First-principles data

Compound  System  Functional  Remark  Relative enthalpy at 298 K (vs. separated reactants) [kJ mol⁻¹]
product complex of the gas-phase abstraction NbH3Cp2 + Cl → NbH2Cp2 + HCl  doublet  PW6B95-D3(BJ)//ωB97X-D3(BJ)  not checked against measurements  -207.3
CoCl$_2$···SiH$_2$Cl$_2$ precursor complex on the gas-phase silylation pathway to Co(SiHCl$_2$)Cl + HCl  quartet  ωB97M-V//ωB97X-D3(BJ)  not checked against measurements  -37.1
the reactant complex of the gas-phase abstraction Ta(CH3O)5 + F → Ta(CH3O)4(HCHO) + HF  doublet  r2SCAN-D4//ωB97X-D3(BJ)  not checked against measurements  -277.1
MoO(C$_2$H$_5$)F$_3$···Zn(C$_2$H$_5$)F product complex formed by gas-phase ligand exchange between MoOF$_4$ and Zn(C$_2$H$_5$)$_2$  singlet  ωB97M-V//ωB97X-D3(BJ)  not checked against measurements  -112.9
reactant complex of the gas-phase protolysis WOF$_4$ + (CH$_3$)$_3$CNH$_2$ → WO((CH$_3$)$_3$CNH)F$_3$ + HF  singlet  PW6B95-D3(BJ)//ωB97X-D3(BJ)  not checked against measurements  -115.5
intermediate in the gas-phase ligand metathesis WH$_3$F$_3$ + BH$_3$ → WH$_4$F$_2$ + BH$_2$F  singlet, with both the old and the new bonds  ωB97M-V//ωB97X-D3(BJ)  not checked against measurements  -105.2
product complex of the gas-phase silylation Hf(N(CH3)2)3Cp + SiH4 → Hf(N(CH3)2)2(SiH3)Cp + HN(CH3)2  singlet  PW6B95-D3(BJ)//ωB97X-D3(BJ)  not checked against measurements  30.9
an intermediate of the gas-phase ligand exchange ScCl3 + In(CH3)3 → Sc(CH3)Cl2 + In(CH3)2Cl  singlet, with both the old and the new bonds  PW6B95-D3(BJ)//ωB97X-D3(BJ)  not checked against measurements  -128.4
pre-reaction complex of the gas-phase insertion WOCl$_4$ + GeH$_2$ → WO(GeH$_2$Cl)Cl$_3$  singlet  PW6B95-D3(BJ)//ωB97X-D3(BJ)  not checked against measurements  -108.9
reactant complex of the gas-phase abstraction Ru(CH3)Cp(CO)2 + Cl → Ru(CH2)Cp(CO)2 + HCl  doublet  PW6B95-D3(BJ)//ωB97X-D3(BJ)  not checked against measurements  -85.5
the reactant complex of the gas-phase protolysis Ru(OH)Cl3 + H2O → Ru(OH)2Cl2 + HCl  singlet  PW6B95-D3(BJ)//ωB97X-D3(BJ)  not checked against measurements  -80.9
intermediate in the gas-phase ligand metathesis RuOF$_4$ + AlI$_3$ → RuOF$_3$I + AlFI$_2$  singlet, with both the old and the new bonds  PBE0-D3(BJ)//ωB97X-D3(BJ)  not checked against measurements  -137.1
the reactant complex of the gas-phase ligand exchange B(CH3)3 + Si(CH3)3(N(CH3)2) → B(CH3)2(N(CH3)2) + Si(CH3)4  singlet  r2SCAN-D4//ωB97X-D3(BJ)  not checked against measurements  -34.7
product complex of the gas-phase ligand exchange Cu(iPr-amd) + AlI3 → CuI + Al(iPr-amd)I2  singlet; iPr-amd: N,N'-diisopropylacetamidinate  PBE0-D3(BJ)//ωB97X-D3(BJ)  not checked against measurements  -354.0
reactant complex for gas-phase abstraction from Nb(CH$_3$)$_3$Cl$_2$ by NH$_2$ to give Nb(CH$_2$)(CH$_3$)$_2$Cl$_2$ and NH$_3$  doublet  PW6B95-D3(BJ)//ωB97X-D3(BJ)  not checked against measurements  -53.4
product complex of the gas-phase ligand exchange Pt(CH3)2(cod) + AlH(CH3)2 → PtH(CH3)(cod) + Al(CH3)3  singlet; cod: 1,5-cyclooctadiene  PBE0-D3(BJ)//ωB97X-D3(BJ)  not checked against measurements  -101.3
intermediate in the gas-phase ligand metathesis YCl$_3$ + SiH$_2$Cl$_2$ → YHCl$_2$ + SiHCl$_3$  singlet, with both the old and the new bonds  PW6B95-D3(BJ)//ωB97X-D3(BJ)  not checked against measurements  30.7
reactant complex of the gas-phase protolysis TiCpCl3 + HCOOH → Ti(HCOO)Cl3 + CpH  singlet  r2SCAN-D4//ωB97X-D3(BJ)  not checked against measurements  -28.4
reactant complex of the gas-phase reaction Ru(C2H5)Cp(CO)2 + Si(O)(OSiH3)2 → Ru(OSi(OSiH3)2(CH2CH3))Cp(CO)2  singlet; second reactant: a molecular model of a silanone, which is an Si=O; surface modeled: silica  ωB97M-V//ωB97X-D3(BJ)  not checked against measurements  -49.9
WO$_2$(CH$_3$)$_2$···Al(CH$_3$)$_2$Cl product complex formed by gas-phase ligand exchange between WO$_2$(CH$_3$)Cl and Al(CH$_3$)$_3$  singlet  r2SCAN-D4//ωB97X-D3(BJ)  not checked against measurements  -169.0
the reactant complex of the gas-phase protolysis MgCp2 + N2H4 → Mg(NH2NH)Cp + CpH  singlet  PBE0-D3(BJ)//ωB97X-D3(BJ)  not checked against measurements  -40.3
product adduct in the gas-phase ligand-exchange reaction of VCl₄ with BH₃ to give VHCl₃ and BH₂Cl  doublet state  ωB97M-V//ωB97X-D3(BJ)  not checked against measurements  -59.3
pre-reaction complex of the gas-phase protolysis CoCl$_2$ + H$_2$O$_2$ → Co(OOH)Cl + HCl  quartet  ωB97M-V//ωB97X-D3(BJ)  not checked against measurements  -72.4
reactant complex (RC) for the addition reaction WO$_2$Cl$_2$ + HCOOH → WO(HCOO)(OH)Cl$_2$ in the gas phase  singlet  r2SCAN-D4//ωB97X-D3(BJ)  not checked against measurements  -64.7
Sn(CH$_3$)$_2$Cl$_2$···Al(CH$_3$)$_2$Cl product complex formed by gas-phase ligand exchange between Sn(CH$_3$)Cl$_3$ and Al(CH$_3$)$_3$  singlet  ωB97M-V//ωB97X-D3(BJ)  not checked against measurements  -154.4
intermediate in the gas-phase ligand metathesis WH$_3$F$_3$ + AlH$_3$ → WH$_4$F$_2$ + AlH$_2$F  singlet, with both the old and the new bonds  PW6B95-D3(BJ)//ωB97X-D3(BJ)  not checked against measurements  -170.9
an intermediate of the gas-phase ligand exchange Hf(N(CH3)2)3Cp + AlH3 → HfH(N(CH3)2)2Cp + AlH2(N(CH3)2)  singlet, with both the old and the new bonds  PBE0-D3(BJ)//ωB97X-D3(BJ)  not checked against measurements  -164.3
the reactant complex of the gas-phase protolysis MoCl4 + CH3CH2OH → Mo(CH3CH2O)Cl3 + HCl  triplet  r2SCAN-D4//ωB97X-D3(BJ)  not checked against measurements  -75.0
reactant complex of the gas-phase protolysis TaH3Cp2 + HCl → TaH3CpCl + CpH  singlet  r2SCAN-D4//ωB97X-D3(BJ)  not checked against measurements  -33.8
the reactant complex of the gas-phase ligand exchange HfH(CH3O)3 + AlH3 → HfH2(CH3O)2 + AlH2(CH3O)  singlet  r2SCAN-D4//ωB97X-D3(BJ)  not checked against measurements  -139.0
an intermediate of the gas-phase insertion MoO2Cl2 + GeH2 → MoO2(GeH2Cl)Cl  singlet, with both the old and the new bonds  PW6B95-D3(BJ)//ωB97X-D3(BJ)  not checked against measurements  -132.7
the reactant complex of the gas-phase ligand exchange WH2Cl4 + BH3 → WH3Cl3 + BH2Cl  singlet  r2SCAN-D4//ωB97X-D3(BJ)  not checked against measurements  -100.3